Calculated properties

Task: estimate the RPBE//rev-vdW-DF2 result for the loss of one H atom from adsorbed CH3N(C)CH2CNCH2 to the Ni(111) surface, leaving CH3N(C)CH2CNCH* and H*.
Answer: Ea from the adsorbed reactant 0.59 eV

Q: What does r2SCAN+rVV10//rev-vdW-DF2 give for cleavage of hydrogen from surface-bound CH3C(CH2)CH3, with CH3C(CH)CH3 and H both staying adsorbed, on Al3Ti(110) terminated by aluminum (remark: the same calculation in rev-vdW-DF2 missed its lab check; the surface itself rearranges)?
A: The Ea from the adsorbed reactant is 1.23 eV and the apparent activation barrier, referenced to the gas-phase reactant is 0.67 eV.

Q: What does RPBE//rev-vdW-DF2 give for TiNBr2* dissociation into TiBr2* and N* on the N/Ti-terminated TiN(100) surface?
A: The Ea from the adsorbed reactant is 3.00 eV.

Task: estimate the optB88-vdW//rev-vdW-DF2 result for MoO2Cl2(ads) → MoO2Cl(ads) + Cl(ads) on Mo(110) at a Cl precoverage of 8.0 nm⁻² (A = 1.12 nm²) (remark: the same calculation in rev-vdW-DF2 missed its lab check on clean surfaces' barriers; the layer rearranges into a higher form than its reference, and a lower one may exist).
Answer: Ea from the adsorbed reactant 0.47 eV, apparent activation barrier, referenced to the gas-phase reactant -0.91 eV and change in transition-state energy from the clean surface, with both energies relative to the gas 3.56 eV

Task: estimate the optB88-vdW//rev-vdW-DF2 result for loss of one H atom from adsorbed CH2CH to the surface, forming CH2C* and H*, on Si-terminated WSi2(112) in the tetragonal phase (remark: the same calculation in rev-vdW-DF2 missed its lab check; the barrier may be too low, as DFT didn't follow the whole path).
Answer: Ea from the adsorbed reactant 1.04 eV

Task: estimate the RPBE//rev-vdW-DF2 result for NHNH(a) → 2 NH(a) over the Hf/N-terminated HfN(100) facet (remark: the program warned about an electronic state).
Answer: Ea from the adsorbed reactant 1.21 eV and apparent activation barrier, referenced to the gas-phase reactant -1.21 eV

Q: What does r2SCAN+rVV10//rev-vdW-DF2 give for the reaction BH2N(C(CH3)(NCH3))(CH3)* → Me-amd* + BH2* on Ir(111) (Me-amd: N,N'-dimethylacetamidinate) (remark: the same calculation in rev-vdW-DF2 missed its lab check; a bond is so stretched that an adsorbate may be little more than its pieces; only an estimate, as no saddle converged; further bonds break past the saddle)?
A: The Ea from the adsorbed reactant is 0.77 eV.

Q: What does r2SCAN+rVV10//rev-vdW-DF2 give for CHCHCHCCH(a) → CHCHCCH(a) + CH(a), θ-CuAl2(001), Al termination (remark: the same calculation in rev-vdW-DF2 missed its lab check)?
A: The Ea from the adsorbed reactant is 1.36 eV.

Task: estimate the optB88-vdW//rev-vdW-DF2 result for the loss of one Cl atom from adsorbed SiCl(CH3)3 to the Cu(111) surface, leaving Si(CH3)3* and Cl* (remark: the same calculation in rev-vdW-DF2 missed its lab check).
Answer: Ea from the adsorbed reactant 1.05 eV and apparent activation barrier, referenced to the gas-phase reactant 0.49 eV

Task: estimate the rev-vdW-DF2 result for the reaction CHCC* → CCC* + H* on Al/Co-terminated CoAl(110) (remark: this method missed its lab check; the program warned about an electronic state).
Answer: Ea from the adsorbed reactant 0.68 eV

Q: What does r2SCAN+rVV10//rev-vdW-DF2 give for the loss of one Cl atom from adsorbed AlH2Cl to the W(110) surface, leaving AlH2* and Cl* (remark: the same calculation in rev-vdW-DF2 missed its lab check; the barrier may be far too high, as the path may not begin at the reactant's lowest pose)?
A: The Ea from the adsorbed reactant is 0.78 eV and the apparent activation barrier, referenced to the gas-phase reactant is -3.08 eV.

Task: estimate the RPBE//rev-vdW-DF2 result for the reaction Ta((CH3)3CN)(N(CH3)2)2* → Ta(N(CH3)2)2* + (CH3)3CN* on Al-terminated Al3Ta(110) (remark: the saddle has no imaginary mode on a rigid slab).
Answer: Ea from the adsorbed reactant 1.49 eV